{"formula": "AgGaTe2", "sg": "Amm2", "experiment": "AgGaTe2 (chalcopyrite, I-42d): density 6.05 g/cm³ (X-ray)", "xc": "r2SCAN", "mass density [g/cm3]": 5.764, "⟨dNN⟩ [Å]": 2.663, "unit-cell parameter a [Å]": 8.930, "unit-cell edge length b [Å]": 8.834, "c-axis lattice parameter [Å]": 12.64, "average nearest-neighbor distance at the 4-coordinate Ga site [Å]": 2.704}
{"formula": "Sr2SnPtO6", "sg": "Fm-3m", "xc": "rSCAN", "V/N [Å^3/atom]": 12.8}